{"compound": "As₄BrCl₃Mg₈", "space_group": "#166", "method": "GGA-PBE", "remark": "doubtful: the cell and its end members may not have kept one structure", "energy relative to the composition-weighted average of Mg₂AsBr and Mg₂AsCl in their R3̄m forms [meV/atom]": 2.057}